Computed values

| compound | case | functional | remark | result |
|---|---|---|---|---|
| bare Cu(111) slab | (ethylcyclopentadienyl)(pyrrolyl)ruthenium adsorbed on a full inhibitor layer of aniline (bound by aniline → C6H6N* + ½ H2; 5.4 per nm²), less one molecule per cell,, 1.48 nm² of surface per supercell | transition-state theory on optB88-vdW//r2SCAN+rVV10 | not checked against measurements; with estimated vibrations | log10 k_des (k_des in s⁻¹) for desorption of the intact molecule at 150 °C 10.1; log10 k_des (k_des in s⁻¹) for desorption of the intact molecule at 250 °C 11.6; log10 k_des (k_des in s⁻¹) for desorption of the intact molecule at 350 °C 12.6 |
| a-SiO₂ with a surface OH coverage of 4.1 per nm² | dicarbonyl(methylcyclopentadienyl)(nitrosyl)molybdenum adsorbed on a full inhibitor layer of (dimethylamino)trimethylsilane (bound by SiMe3(NMe2) + H* → SiC3H9* + C2H7N; 2.8 per nm²), 1.45 nm² of surface per supercell | transition-state theory on r2SCAN+rVV10 | not checked against measurements; one patch of a glass that a learned potential made; the slab has a lower form; with estimated vibrations | log10 k_des (k_des in s⁻¹) for desorption of the intact molecule at 150 °C 12.5 |
| clean TiN (100) facet | tricarbonyl(trimethylenemethane)ruthenium adsorbed on a full inhibitor layer of acetone (bound by acetone → C3H5O* + ½ H2; 3.4 per nm²), 1.78 nm² of surface per supercell | transition-state theory on r2SCAN+rVV10 | not checked against measurements; its electronic state is in doubt; with estimated vibrations | log10 k_des (k_des in s⁻¹) for desorption of the intact molecule at 150 °C 12.2 |
| bare Ru(0001) slab | HfCl4 adsorbed on a full inhibitor layer of (dimethylamino)dimethyl(octyl)silane (bound by SiMe2(nOct)(NMe2) → SiC12H28N* + ½ H2; 1.9 per nm²), less one molecule per cell,, 1.57 nm² of surface per supercell | transition-state theory on rev-vdW-DF2//r2SCAN+rVV10 | not checked against measurements; it binds more strongly between the inhibitors; the reference layer relaxed to a lower form; with estimated vibrations | log10 k_des (k_des in s⁻¹) for desorption of the intact molecule at 150 °C 12.9 |
| amorphous Al2O3 with 7.2 OH per nm² | isopropoxodimethylaluminium adsorbed on a full inhibitor layer of (dimethylamino)trimethylsilane (bound by SiMe3(NMe2) + H* → SiC3H9* + C2H7N; 2.7 per nm²), 1.11 nm² cell | transition-state theory on optB88-vdW//r2SCAN+rVV10 | not checked against measurements; one patch of a glass that a learned potential made; the slab has a lower form; with estimated vibrations | log10 k_des (k_des in s⁻¹) for desorption of the intact molecule at 150 °C 5.9; log10 k_des (k_des in s⁻¹) for desorption of the intact molecule at 250 °C 8.9; log10 k_des (k_des in s⁻¹) for desorption of the intact molecule at 350 °C 11.0 |
| a-HfO₂ with a surface OH coverage of 6.7 per nm² | trichloro(propyl)silane adsorbed, 1.19 nm² of surface per supercell | transition-state theory on rev-vdW-DF2//r2SCAN+rVV10 | not checked against measurements; includes a rearrangement of the surface; one patch of a glass that a learned potential made | log10 k_des (k_des in s⁻¹) for desorption of the intact molecule at 150 °C 11.8 |
| Si(110), with one H on each top Si atom | Ge2H6 adsorbed, 1.25 nm² cell | transition-state theory on optB88-vdW//r2SCAN+rVV10 | not checked against measurements | log10 k_des (k_des in s⁻¹) for desorption of the intact molecule at 150 °C 12.4; log10 k_des (k_des in s⁻¹) for desorption of the intact molecule at 250 °C 13.0 |
| bare W(110) | bis(diethylamino)silane adsorbed on a full inhibitor layer of butanethiol (bound by BuSH → C4H9S* + ½ H2; 6.1 per nm²), 1.48 nm² cell | transition-state theory on optB88-vdW//r2SCAN+rVV10 | not checked against measurements; with estimated vibrations | log10 k_des (k_des in s⁻¹) for desorption of the intact molecule at 150 °C 12.3 |